Simulation summary

r2SCAN predicts that Ba2Pd4ZnSb3 (space group P-4m2) has an electrons per atom (filled shells, Sb 5s) of 1.7, a band centre from the Fermi level (filled shells, Sb 5s) of -9.63 eV, an electrons per atom (filled shells, Sb 5p) of 3.9 and a band centre from the Fermi level (filled shells, Sb 5p) of -2.98 eV.

r2SCAN predicts that Ca2Pd3InGa4 (space group P-4m2) has an electrons per atom (filled shells, Ga 4s) of 1.2, a band centre from the Fermi level (filled shells, Ga 4s) of -6.46 eV, an electrons per atom (filled shells, Ga 4p) of 2.3 and a band centre from the Fermi level (filled shells, Ga 4p) of -2.81 eV.

r2SCAN predicts that SrCu2AgSb2 (space group P-3m1) has an electrons per atom (filled shells, Sb 5p) of 4.3 and a band centre from the Fermi level (filled shells, Sb 5p) of -2.80 eV.

r2SCAN gives CmP5 (space group P2_1/m) an electrons per atom (filled shells, Cm 6d) of 2.0, a band centre from the valence band top (filled shells, Cm 6d) of -3.30 eV, an electrons per atom (filled shells, Cm 5f) of 7.1, a band centre from the valence band top (filled shells, Cm 5f) of -3.34 eV, an electrons per atom (filled shells, P 3p) of 3.5 and a band centre from the valence band top (filled shells, P 3p) of -3.91 eV.

r2SCAN gives Y3Pt12Zn (space group P4/mmm) an electrons per atom (filled shells, Y 4d) of 2.2, a band centre from the Fermi level (filled shells, Y 4d) of -3.35 eV, an electrons per atom (filled shells, Pt 5d) of 9.0, a band centre from the Fermi level (filled shells, Pt 5d) of -3.09 eV, an electrons per atom (filled shells, Zn 3d) of 10 and a band centre from the Fermi level (filled shells, Zn 3d) of -7.01 eV.

r2SCAN predicts that SrInSn3 (space group Pnma) has an electrons per atom (filled shells, In 5s) of 1.3, a band centre from the Fermi level (filled shells, In 5s) of -5.14 eV, an electrons per atom (filled shells, In 5p) of 1.9, a band centre from the Fermi level (filled shells, In 5p) of -3.65 eV, an electrons per atom (filled shells, Sn 5s) of 1.6 and a band centre from the Fermi level (filled shells, Sn 5s) of -7.08 eV.

r2SCAN gives Ca2CuGa (space group P21/m) an electrons per atom (filled shells, Cu 3d) of 9.8, a band centre from the Fermi level (filled shells, Cu 3d) of -3.07 eV, an electrons per atom (filled shells, Ga 4s) of 1.6, a band centre from the Fermi level (filled shells, Ga 4s) of -6.13 eV, an electrons per atom (filled shells, Ga 4p) of 3.4 and a band centre from the Fermi level (filled shells, Ga 4p) of -1.64 eV.

r2SCAN+rVV10 predicts that Na4LaAc3Te8 (space group R-3m) has an electrons per atom (filled shells, Te 5s) of 1.7, a band centre from the valence band top (filled shells, Te 5s) of -9.67 eV, an electrons per atom (filled shells, Te 5p) of 4.7 and a band centre from the valence band top (filled shells, Te 5p) of -1.29 eV.

r2SCAN predicts that Bi5Sb2O12 (space group C2/m) has an electrons per atom (filled shells, Sb 5p) of 1.1, a band centre from the Fermi level (filled shells, Sb 5p) of -7.88 eV, an electrons per atom (filled shells, O 2p) of 4.8 and a band centre from the Fermi level (filled shells, O 2p) of -5.47 eV.

r2SCAN+U gives Ba2ZrWO6 (space group I4/mmm) an electrons per atom (filled shells, Ba 5p) of 5.9, a band centre from the valence band top (filled shells, Ba 5p) of -12.63 eV, an electrons per atom (filled shells, Zr 4d) of 1.9, a band centre from the valence band top (filled shells, Zr 4d) of -4.88 eV, an electrons per atom (filled shells, W 5d) of 3.5 and a band centre from the valence band top (filled shells, W 5d) of -4.04 eV.

r2SCAN+rVV10 gives Rb2Tl3InCl6 (space group C2/m) an electrons per atom (filled shells, Rb 4p) of 6.0, a band centre from the valence band top (filled shells, Rb 4p) of -10.05 eV, an electrons per atom (filled shells, Tl 6s) of 1.9, a band centre from the valence band top (filled shells, Tl 6s) of -3.90 eV, an electrons per atom (filled shells, Tl 6p) of 0.7 and an electrons per atom (filled shells, In 5s) of 1.9.

r2SCAN+U predicts that LuCoO3 perovskite (space group Pnma) has an electrons per atom (filled shells, O 2p) of 5.0 and a band centre from the valence band top (filled shells, O 2p) of -2.79 eV.